TiBeBaO4 in No. 8; r²SCAN; hole mass (along b) 0.99 m_e; hole mass (along a) 3.5 m_e; hole mass (normal to the ab plane) 12 m_e
Li2Pb(OH)6 in P21/c; r²SCAN; hole mass (along b) 8.0 m_e; hole mass (at 2° from a) 8.2 m_e; hole mass (at 2° from the normal to the ab plane) 32 m_e
CaW2O6 in C2/m; r2SCAN+U; hole mass (at 41° from c) 2.9 m_e; hole mass (along b) 6.0 m_e; hole mass (at 41° from the normal to the bc plane) 14 m_e
Li3SbS3 in No. 33; r²SCAN; hole mass (along c) 1.9 m_e; hole mass (along b) 1.9 m_e; hole mass (along a) 2.8 m_e
ZrFr2S3 in No. 63; r2SCAN+rVV10; hole mass (along c) 0.30 m_e; hole mass (along b) 3.5 m_e; hole mass (along a) 26 m_e
Li2CrAsO7C in No. 11; r2SCAN+U; hole mass (along b) 2.2 m_e
FeCoGe2O6 in No. 15; r2SCAN+U; hole mass (along c) 5.2 m_e
C13H7ClF3NO2S in No. 2; r2SCAN+rVV10; hole mass (at 7° from a) 6.4 m_e; hole mass (at 12° from the normal to the ac plane) 8.6 m_e
Ga4MgO7 in No. 15; r²SCAN; hole mass (at 24° from the normal to the bc plane) 2.2 m_e; hole mass (at 24° from c) 8.6 m_e; hole mass (along b) 9.0 m_e
AlNiS2 in No. 24; r²SCAN; hole mass (along c) 0.91 m_e; hole mass (along b) 0.98 m_e; hole mass (along a) 1.7 m_e
CsAg2YCl6 in R3; r2SCAN+rVV10; hole mass (in the ab plane) 2.5 m_e; hole mass (along c) 1.2 m_e
K3PuNb2O9 in P-3m1; r²SCAN; hole mass (in the ab plane) 4.4 m_e; hole mass (along c) 13 m_e
Ga2Te5 in No. 87; r2SCAN+rVV10; hole mass (in the ab plane) 0.35 m_e; hole mass (along c) 2.3 m_e
Na2RbBS3 in No. 59; r2SCAN+rVV10; hole mass (along a) 0.78 m_e; hole mass (along c) 0.93 m_e; hole mass (along b) 7.2 m_e
C2H6N8O3 in P-1; r2SCAN+rVV10; hole mass (at 2° from a) 2.2 m_e; hole mass (at 2° from c) 6.5 m_e
CuNaKBr4 in No. 2; r2SCAN+rVV10; hole mass (at 9° from [01−1]) 5.7 m_e; hole mass (at 10° from [011]) 12 m_e; hole mass (at 9° from a) 26 m_e
LuOAt in No. 129; r2SCAN+rVV10; hole mass (in the ab plane) 0.35 m_e; hole mass (along c) 7.0 m_e
UIn2Br6 in No. 14; r2SCAN+U; hole mass (at 24° from [101]) 2.5 m_e; hole mass (at 9° from [10−1]) 4.0 m_e; hole mass (along b) 9.8 m_e
PuNiCs2O6 in No. 12; r2SCAN+U; hole mass (along b) 4.9 m_e; hole mass (at 3° from the normal to the ab plane) 18 m_e
ordered W0.5Mo0.5S2 in No. 38; r2SCAN+rVV10; hole mass (along a) 0.68 m_e; hole mass (along b) 0.78 m_e; hole mass (along c) 0.88 m_e
SnScCuS3 in No. 63; r²SCAN; hole mass (along b) 0.40 m_e; hole mass (along a) 0.58 m_e; hole mass (along c) 1.6 m_e
CsLiMnSe2 in I-4m2; r2SCAN+rVV10; hole mass (in the ab plane) 1.4 m_e; hole mass (along c) 0.81 m_e
CoLiNaO3 in No. 15; r2SCAN+U; hole mass (at 8° from [101]) 1.2 m_e; hole mass (at 7° from [10−1]) 5.4 m_e; hole mass (along b) 7.6 m_e
SnMnNa2Cl6 in No. 146; r2SCAN+U+rVV10; hole mass (in the ab plane) 2.3 m_e; hole mass (along c) 1.8 m_e